| compound | symmetry | functional | remark | result |
|---|---|---|---|---|
| strontium sulfide (100) [Fm-3m]/nickel oxide (100) [Fm-3m] heterojunction | - | r2SCAN+rVV10 with HSE06 band edges | - | VBM of SrS relative to NiO 0.0620 eV; CBM of SrS relative to NiO -1.15 eV |
| ruthenium(10-11) [P6_3/mmc] deposited on lithium chloride (100) [Fm-3m] | - | r2SCAN+rVV10 | this method failed a lab check: work of separation | work of separation 0.565 J m-2 |
| Ti2Si | I4/mcm, no. 140 | r2SCAN | - | magnetization M 0.00 μB per atom |
| niobium-germanium(111) [Pm-3n] deposited on boron nitride (0001) [P6_3/mmc] | - | r2SCAN+rVV10 | this method failed a lab check: work of separation | work of separation 0.686 J m-2 |